compound  space group  case  method  result
Ta2NbGe2  P4/mbm, No. 127  -  HSE06  density of states N(E) averaged over approximately E_F ± 0.2 eV 0.423 states/eV per atom
ScO2  P-1, No. 2  -  r²SCAN+SOC  density of states N(E) averaged over approximately E_F ± 0.2 eV 0.312 states/eV per atom
Hf2Mo2C3N  Pmmm, No. 47  -  LDA  density of states N(E) averaged over approximately E_F ± 0.2 eV 0.340 states/eV per atom
ordered ZrSi1.5Ge0.5C2  I-4m2, No. 119  -  r²SCAN  density of states N(E) averaged over approximately E_F ± 0.2 eV 0.142 states/eV per atom
Mo2N  Pmmn, No. 59  -  HSEsol  density of states N(E) averaged over approximately E_F ± 0.2 eV 0.267 states/eV per atom
TaNi6Cd  P4/mmm  on the lattice of TaNi6In  r²SCAN+rVV10  density of states N(E) averaged over approximately E_F ± 0.2 eV 0.832 states/eV per atom
Ta2CO  P4/mmm  on the lattice of Zr2CO  r²SCAN  density of states N(E) averaged over approximately E_F ± 0.2 eV 0.545 states/eV per atom; mean carrier speed at the Fermi energy 5.877 10⁵ m/s
Ta3Ru  Fm-3m, No. 225  -  LDA  density of states N(E) averaged over approximately E_F ± 0.2 eV 0.547 states/eV per atom; mean carrier speed at the Fermi energy 5.515 10⁵ m/s